Calculated properties

According to r2SCAN meta-GGA, Mg2RhPd2Zn5 in P4/mbm has a Pd–Zn nearest-neighbor distance of 2.50 angstrom, a Mg–Pd nearest-neighbor distance of 2.54 angstrom, a smallest zinc–zinc separation d_min of 2.57 angstrom and a Rh–Zn nearest-neighbor distance of 2.67 angstrom.